wurtzite CdTe in P63mc, Cu on Cd's site | the study of a defect (r²SCAN+rVV10, against HSE06's band edges, with one trapped carrier's self-interaction removed) | E_form (mid-gap Fermi level, growth conditions favoring the defect) 0.29 eV
wurtzite zinc monosulfide, O interstitial defect | the study of a defect (r²SCAN, against HSE06's band edges) | E_form (mid-gap Fermi level, growth conditions favoring the defect) 2.07 eV | ΔE_f of the interstitial (E_F at mid-gap, μ of the pure element) 0.21 eV
Cd2HgSe3 in Cc, Li at the Cd position | the study of a defect (r²SCAN+rVV10, against HSE06's band edges) | E_form (mid-gap Fermi level, growth conditions favoring the defect) 0.43 eV | defect formation energy E_f (most stable site, E_F at mid-gap, growth conditions favoring the defect) 0.43 eV
2H-indium(II) selenide in P63/mmc, Pd interstitial defect | the study of a defect (r²SCAN+rVV10, against HSE06's band edges) | E_form (mid-gap Fermi level, growth conditions favoring the defect) 0.90 eV | ΔE_f of the interstitial (E_F at mid-gap, μ of the pure element) 0.29 eV
rhenium ditelluride (ReTe2) in P-1, Mn interstitial defect | the study of a defect (r²SCAN+rVV10, against HSE06's band edges) | E_form (mid-gap Fermi level, growth conditions favoring the defect) 2.20 eV | ΔE_f of the interstitial (E_F at mid-gap, μ of the pure element) 1.31 eV
SrSbSe2F in P4/nmm, interstitial P | the study of a defect (r²SCAN+rVV10, against HSE06's band edges) | E_form (mid-gap Fermi level, growth conditions favoring the defect) 0.54 eV | ΔE_f of the interstitial (E_F at mid-gap, μ of the pure element) 0.54 eV
ordered Mg0.5Zn0.5SiAs2 in I-4, In at the Si position | the study of a defect (r²SCAN, against HSE06's band edges) | E_form (mid-gap Fermi level, growth conditions favoring the defect) 0.37 eV | defect formation energy E_f (most stable site, E_F at mid-gap, growth conditions favoring the defect) 0.37 eV
ilmenite-type ZnTiO3 in R-3, interstitial Cu | the study of a defect (r²SCAN, against HSE06's band edges) | E_form (mid-gap Fermi level, growth conditions favoring the defect) 1.95 eV | ΔE_f of the interstitial (E_F at mid-gap, μ of the pure element) 1.95 eV
ordered K0.5Na0.5S in P-62m, P at the S position | the study of a defect (r²SCAN+rVV10, against HSE06's band edges) | E_form (mid-gap Fermi level, growth conditions favoring the defect) 2.94 eV
orthorhombic MoBi2O6, Pb at the Bi position | the study of a defect (r²SCAN, against HSE06's band edges) | E_form (mid-gap Fermi level, growth conditions favoring the defect) 0.74 eV
Ta3LuO9 in P21/m, F interstitial defect | the study of a defect (r²SCAN, against HSE06's band edges) | E_form (mid-gap Fermi level, growth conditions favoring the defect) 1.72 eV | ΔE_f of the interstitial (E_F at mid-gap, μ of the pure element) -1.24 eV
alpha-quartz SiO2 in P3221, interstitial F | the study of a defect (r²SCAN, against HSE06's band edges) | E_form (mid-gap Fermi level, growth conditions favoring the defect) 1.56 eV | ΔE_f of the interstitial (E_F at mid-gap, μ of the pure element) -0.98 eV
Be2SnGeP4 in I-4, Ga on Ge's site | the study of a defect (r²SCAN, against HSE06's band edges) | E_form (mid-gap Fermi level, growth conditions favoring the defect) -0.03 eV | defect formation energy E_f (most stable site, E_F at mid-gap, growth conditions favoring the defect) -0.03 eV
La3Sb5O12 in I-43m, Cd at the Sb position | the study of a defect (r²SCAN, against HSE06's band edges) | E_form (mid-gap Fermi level, growth conditions favoring the defect) 1.48 eV | defect formation energy E_f (most stable site, E_F at mid-gap, growth conditions favoring the defect) 0.70 eV
indium(II) sulfide (InS) in Pnnm, Si at the S position | the study of a defect (r²SCAN, against HSE06's band edges) | E_form (mid-gap Fermi level, growth conditions favoring the defect) 2.05 eV
In4ZnP4S in R3m, Co interstitial defect | the study of a defect (r²SCAN, against HSE06's band edges) | E_form (mid-gap Fermi level, growth conditions favoring the defect) 1.72 eV | ΔE_f of the interstitial (E_F at mid-gap, μ of the pure element) 1.42 eV